DFT results

r2SCAN+D3(BJ) run on CHN5O3 (space group Cc), -2.4% uniaxial strain along [001] (remark: doubtful) finished: effective mass of electrons = 8.36 m0
mBEEF run on K2ZrF6 (space group P-62m) (remark: doubtful) finished: effective mass of electrons = 2.79 m0
hybrid DFT (HSE06) run on zinc aluminate spinel finished: effective mass of electrons = 0.37 m0
DFT (r2SCAN) run on cubic barium titanium oxide (space group Pm-3m), -1.6% biaxial strain parallel to (001) finished: effective mass of electrons = 0.63 m0 [lab value: BaTiO3 (P4mm): electron mass 6.5 m_e (n-type)]
DFT (LDA) run on GaSBr (space group Amm2) finished: effective mass of electrons = 0.30 m0
LDA+SOC run on Sc₂CF₂ (space group P-3m1) finished: effective mass of electrons = 0.58 m0
rVV10 run on CH7N7O4 (space group Pc), -0.75% biaxial strain in the (001) plane (remark: doubtful) finished: effective mass of electrons = 5.63 m0
LAK run on LiNbO3-type lithium metatantalate finished: effective mass of electrons = 1.05 m0
SCAN run on BaSrCa2As2O (space group I4mm) finished: effective mass of electrons = 0.26 m0
PBEsol+D3(BJ) run on beta-tetrathiafulvalene (C₆H₄S₄), at 1.5 GPa (remark: doubtful) finished: effective mass of electrons = 2.64 m0
HSE06+D3 run on 2H-tin(IV) sulfide (space group P-3m1), +1.2% shear deformation between [1-100] and [11-20] finished: effective mass of electrons = 0.45 m0
hybrid DFT (HSE06) run on Sr₂AuAsO₆ (space group C2/m), -1.5% biaxial strain parallel to (010) finished: effective mass of electrons = 2.50 m0